formula  space group  case  method  remark  result  measured
AsFO  #33  -  r2SCAN+D3(BJ)  doubtful: two programs disagree under rVV10  lattice constant a 5.962 Å; lattice constant b 7.776 Å  -
FGaS  #160  P = 6 GPa  HSE06+D3  -  lattice constant a 3.563 Å; lattice constant c 13.95 Å; density 3.923 g/cm³; mean distance to the nearest neighbour 1.921 Å; shortest distance from Ga to its first shell of neighbours 1.757 Å; longest distance from Ga to its first shell of neighbours 1.757 Å  -
KNa2P  Pmmn  -0.75% biaxial strain in the (001) plane  HSE  -  lattice constant a 4.886 Å; lattice constant b 6.397 Å; lattice constant c 7.146 Å; density 1.726 g/cm³; mean distance to the nearest neighbour 3.056 Å; shortest distance from P to its first shell of neighbours 2.933 Å  -
CaF2-type CoSi2  -  -  r²SCAN  -  lattice constant a 5.315 Å; density 5.092 g/cm³; mean distance to the nearest neighbour 2.301 Å  a = 5.363 Å (CaF2 type), density = 4.95 g/cm³ (cubic)